First-principles data

Formula	Space group	System	Theory	Remark	Result
OH-terminated amorphous SiO2 (4.1 OH nm⁻²)	-	reaction OH* + aniline → NHPh* + H2O, 1.45 nm² surface unit cell	ωB97M-V//r2SCAN+rVV10	r2SCAN+rVV10 missed its lab check on barriers; one patch of a glass that a learned potential made; the slab has a lower form	activation barrier (from the adsorbed state) 1.94 eV; transition-state energy (relative to the separated reactants) 0.77 eV
amorphous In-Ga-Zn oxide (In:Ga:Zn = 3:1:2)	-	O atom (bonded to 1 In and 3 Zn; 3.05 Å from the defect) at interstitial H (charge -1; as a hydroxyl; nearest metals Zn at 2.2 Å, In at 2.4 Å, In at 2.6 Å, In at 2.7 Å and Ga at 3.0 Å)	HSE06 on r2SCAN geometries	such values missed their lab check; a learned potential made the glass; metals trap two of the electrons, and in HSE06 such forms are almost never as stable as charge +1	quadrupole coupling C_Q of ¹⁷O -1.65 MHz
transition state in the aqueous cleavage of the Si-N bond of Si(CH3)3-NHSiH3 (a cluster model of SiCN) by F⁻	-	3 further explicit waters, etchant at 1 mol/L, direct path with no adduct; at this point: Si-F forms, Si-N breaks and H transfer	B3LYP-D4/C-PCM	-	Si-N distance (bond to the leaving group) 2.021 Å; magnitude of the imaginary frequency 1014 cm-1; Si-F distance (forming bond) 1.885 Å; angle between the forming bond and the bond to the leaving group 177 degrees
N at the Σ5 (210)[001] symmetric tilt grain boundary in fcc Rh	-	interstitial, 1.24 solute atoms per nm²	r2SCAN	-	shortest N-Rh distance 2.01 Å; Bader charge of the N solute -0.90 e; expansion normal to the boundary, relative to the clean one 0.06 Å
reaction MoH* + H* → Mo* + H2* on Mo/N-terminated β-Mo2N(001)	-	-	optB88-vdW//rev-vdW-DF2	the same calculation in rev-vdW-DF2 missed its lab check; only an estimate, as no saddle converged	activation barrier from the separately adsorbed reactants 0.99 eV
the gas-phase reaction Nb(OiPr)5 → Nb(OH)(OiPr)4 + propene	-	-	ωB97M(2)//PBE0-D3(BJ)	not checked against measurements	activation enthalpy at 298 K (one step) 223.0 kJ/mol
amorphous In-Ga oxide (In:Ga = 1:1)	-	O atom (bonded to 4 In at 2.10 to 2.16 Å), defect-free, quenched sample 1	LAK on r2SCAN geometries	such values missed their lab check; a learned potential made the glass; the sign means little, as η is near 1	quadrupole coupling C_Q of ¹⁷O -1.32 MHz
monoclinic ZrO2(-111), hydroxylated (4.5 bridging OH per nm²)	-	reaction Ru(dmbd)(CO)3 → RuC9H10O3* (in which its C bonds to the surface's O; Ru(dmbd)(CO)3 = tricarbonyl(2,3-dimethylbutadiene)ruthenium), 1.33 nm² surface unit cell	rev-vdW-DF2//r2SCAN+rVV10	not checked against measurements	reaction energy (from the separated reactants to the adsorbed products, with the surface annealed) -0.44 eV
the gas-phase dissociation PCl2(OiPr)⁻ → PCl2⁻ + OiPr	-	-	ωB97M-V//ωB97X-D3(BJ)	not checked against measurements	dissociation energy at 0 K 3.01 eV
baddeleyite-type HfO2	-	Hf(i), defect charge of +4	r2SCAN	such values missed their lab check, which had only other elements; the frozen core may make Hf's shifts 10 to 20% too large	initial-state Hf 4f binding-energy shift from the perfect crystal (one atom 3.3 Å from the defect's centre) 0.94 eV
AlN	-	Ni(i), neutral charge state, isotropic average	r2SCAN + T-matrix and Boltzmann transport	this method missed its lab check	threshold defect concentration (lowering the lattice thermal conductivity at 300 K by 10%) 4.2e+18 cm⁻³; threshold defect concentration (lowering the lattice thermal conductivity at 300 K by 50%) 7.1e+19 cm⁻³
Ta2C	P-3m1	Ag(C), Δμi ≤ 0 and vacancy E_f ≥ 0 as the only bounds on the rich limits, no limits from other compounds	PBEsol on r2SCAN geometries	not checked against measurements	solution energy (Ta-rich, Ag from bulk Ag) 6.80 eV; solution energy (C-rich, Ag from bulk Ag) 8.80 eV
gaseous AlMeBr⁻	-	singlet, anion of: bromo(methyl)aluminium	ωB97X-D3(BJ)	-	Al-C distance 2.033 Å; Al-Br distance 2.492 Å; Br-Al-C angle 94 degrees
gas-phase reaction TiH(NEtMe)3 → Ti(NEtMe)2 + HNEtMe	-	-	ωB97M(2)//PBE0-D3(BJ)	not checked against measurements; the saddle lies below the separated products; the program warned about an electronic state; the products need a change of spin	activation enthalpy at 298 K (one step) 205.9 kJ/mol
Ru atom occupying an Nb site in amorphous Ni60Nb40	-	averaged over the different sites	r2SCAN	not checked against measurements; a learned potential made the glass; only 2 sites gave a value	substitution energy (against bulk Ru and bulk Nb) 0.10 eV
amorphous-phase InGaZnO4	-	Ga atom (bonded to 4 O; 3.77 Å from the defect) at an O vacancy holding one H (charge -1; as H on metal; the missing O was bonded to 1 In, 1 Ga and 2 Zn; nearest metals Zn at 1.9 Å, Zn at 2.1 Å, In at 2.7 Å, Ga at 2.7 Å and Zn at 3.1 Å)	r2SCAN	such values missed their lab check; a learned potential made the glass; metals trap two of the electrons, and in HSE06 such forms are almost never as stable as charge +1	quadrupole coupling C_Q of ⁷¹Ga 27.4 MHz; field-gradient asymmetry η 0.21